DFT results

r2SCAN+rVV10 run on I-42m Cu2CdSnTe4(001) on P21/c As2Se3(010) finished: interfacial work of separation = 0.27 J m⁻², minimum atom–atom distance between film and substrate = 2.44 Å, interface dipole = 0.32 eV
r2SCAN+rVV10 run on B-terminated YB₂(0001) covered by Ir(001) (remark: this method failed its lab check) finished: interfacial work of separation = 6.60 J m⁻², min(W_sep, 2γ_metal) = 6.60 J m⁻², contact angle = 31 °